Task: estimate the r²SCAN+rVV10+SOC result for AlAs₂Ga₄InSb₄ [C2].
Answer: energy of mixing from Ga2AlAsSb2 and Ga2InAsSb2 in the Imm2 structure -0.344 meV/atom